Within GGA-PBEsol, the (10-10) surface of CsIBr2 (R-3m) (11.1 Å film) is found to have a calculated smallest valence-to-conduction band gap at the same k-point of 1.883 eV.
Within r2SCAN0, CdHg2Se2Te (Cm) is found to have a calculated maximum gap around the Fermi energy of 1.265 eV and a calculated E$_{gap}$ (HOMO-LUMO) of 1.265 eV.
Within MS-PBEl, a neutral Bi interstitial in Sc6PtBi2 (P31m) (27-atom cell, from the pure elements) (remark: doubtful: it includes the strain energy of another functional's geometry) is found to have a ΔE$_{f}$ of 1.54 eV.
YInSn (11$\bar{2}$0) (P3m1, trigonal) (4.6 Å film) was studied in r²SCAN, where its surface energy equals 0.72 J/m².
BaLaSi$_{2}$ (100) (Cmcm, orthorhombic) (4.6 Å film) was studied in r²SCAN, where its surface energy equals 0.90 J/m².
The point defect V$_{Br}$ (q = 0) (6-fold site) in Na$_{3}$Tl$_{2}$Br$_{5}$ (C2/m, monoclinic) (30-atom cell) was studied in GGA-PBEsol, where its total magnetization of the cell equals 1 Bohr magnetons and its largest single-site spin moment (m$_{max}$) equals 0.118 Bohr magnetons.
Within HSE, the AuBa2N2 (010) surface (C2/c) (6.4 Å thick film) is found to have a density of states within about 0.2 eV of the Fermi energy of 0.554 states/eV per atom.
Pb substituting for Ag in AgFeS2 (I-42d) (1 in 16) was studied in r2SCAN+rVV10 (remark: doubtful), where its total magnetization of the cell equals 0.499 Bohr magnetons and its largest single-site spin moment (m$_{max}$) equals 3.456 Bohr magnetons.
Within HSE, the (100) surface of MgTaGe (P4/nmm) (11.9 Å film) is found to have a calculated band gap of 0.00 eV.
Within GGA-PBEsol, Ba$_{3}$SrNi$_{2}$O$_{8}$ (Amm2, orthorhombic) is found to have a net spin moment of 0.08 Bohr magnetons per atom.
Within GGA-PBEsol, MgGa$_{5}$ (C2/m, monoclinic) is found to have a density of states within about 0.2 eV of the Fermi energy of 0.351 states/eV per atom.
Ti$_{4}$TaAl$_{5}$ (110) (P2/m, monoclinic) (5.2 Å film) was studied in r2SCAN+SOC, where its density of states within about 0.2 eV of the Fermi energy equals 1.176 states/eV per atom.
Pd$_{6}$AuSb$_{2}$ (C2/m, monoclinic) was studied in GGA-PBEsol, where its calculated band gap equals 0.00 eV.
Within r²SCAN, a neutral Al interstitial in wurtzite AlAs (P63mc) (48-atom cell, As-rich) is found to have a ΔE$_{f}$ of 4.97 eV.
Within HSE, CsCeS$_{2}$ (11$\bar{2}$0) (R$\bar{3}$m, rhombohedral) (4.2 Å film) is found to have an E$_{vac}$ − E$_{VBM}$ of 4.34 eV.
Within SG4, the (11-20) surface of LaHfAu2Ga2 (P-6m2) (4.4 Å film) (remark: doubtful: it includes the strain energy of another functional's geometry) is found to have a surface energy of 1.49 J/m².
Ni$_{2}$Ga$_{2}$Al (11$\bar{2}$0) (P$\bar{3}$m1, trigonal) (6.0 Å film) was studied in HSE, where its calculated band gap equals 0.00 eV.
MgZrTiO$_{5}$ (001) (C2/m, monoclinic) (10.2 Å film) was studied in HSE, where its calculated smallest valence-to-conduction band gap at the same k-point equals 3.742 eV.
Within r2SCAN+rVV10, an ultrathin sheet of In$_{4}$Ga$_{2}$Te$_{3}$Se$_{3}$ (Cm, monoclinic) (1 layer) is found to have a calculated smallest valence-to-conduction band gap at the same k-point of 1.500 eV.
Within DFT-LDA, TiMoS4 (P-6m2) is found to have a density of states within about 0.4 eV of the Fermi energy of 0.281 states/eV per atom.
Sc$_{2}$Se (P$\bar{3}$m1, trigonal) was studied in WC, where its density of states within about 0.4 eV of the Fermi energy equals 1.161 states/eV per atom.
InMn$_{2}$GaO$_{6}$ (R3, rhombohedral) was studied in GGA-PBEsol, where its largest single-site spin moment (m$_{max}$) equals 3.823 Bohr magnetons.
Within GGA-PBEsol, Sn$_{4}$S$_{7}$O (R3m, rhombohedral) is found to have a conduction-band effective mass of 0.43 m_e.
Within r²SCAN, the point defect In$_{Pd}$ (site 1 of 3) in La$_{2}$Pd$_{4}$Ge$_{3}$Si (P$\bar{4}$m2, tetragonal) (1 in 16) is found to have an energy of substitution of 0.61 eV.
A neutral Al-on-Cu antisite (Al(Cu)) in AlCu2Te4Zn (I-42m) (32-atom supercell) was studied in r2SCAN+rVV10+SOC, where its density of states within about 0.4 eV of the Fermi energy equals 0.296 states/eV per atom.
Within PET-MAD-S 1.6 (machine-learned potential), Ca$_{2}$Pd$_{2}$Ga (100) (C2/c, monoclinic) (4.8 Å film) is found to have a surface energy of 0.90 J/m².
Within GGA-PBEsol, the point defect Ga$_{Al}$ in Heusler TiCo$_{2}$Al (1 in 8) is found to have a density of states within about 0.4 eV of the Fermi energy of 0.578 states/eV per atom, a spin polarization near E$_{F}$ of 38.59 %, a total magnetization of the cell of 7.756 Bohr magnetons and a largest single-site spin moment (m$_{max}$) of 0.576 Bohr magnetons.
Within PBEsol+SOC, UCu$_{2}$Ge$_{2}$ (100) (I4/mmm, tetragonal) (6.0 Å film) is found to have a vacuum work function of 4.18 eV.
The point defect V$_{La}$ (q = 0) (site 5 of 5) in ordered La$_{3}$In$_{0.75}$Al$_{0.25}$ (P4/mmm, tetragonal) (32-atom cell, from the pure elements) was studied in BEEF-vdW (remark: doubtful: it includes the strain energy of another functional's geometry), where its ΔE$_{f}$ equals 1.42 eV.
Within GGA-PBEsol, MgScZn3 (P21/m) is found to have a density of states within about 0.4 eV of the Fermi energy of 0.515 states/eV per atom.
Within r2SCAN+D3(BJ)-ATM, the point defect V$_{As}$ (q = 0) (site 3 of 3) in In$_{3}$GaP$_{2}$As$_{2}$ (P$\bar{4}$m2, tetragonal) (32-atom cell, from the pure elements) is found to have a ΔE$_{f}$ of 2.68 eV.
The point defect V$_{Zn}$ (q = 0) (next to 3 S and 1 Se) in Cd$_{2}$Zn$_{3}$S$_{2}$Se$_{3}$ (Cm, monoclinic) (30-atom cell) was studied in AM05 (remark: doubtful: the moment doesn't fit the electron count, so bands are partly filled on this k-mesh), where its total magnetization of the cell equals 0.625 Bohr magnetons and its largest single-site spin moment (m$_{max}$) equals 0.091 Bohr magnetons.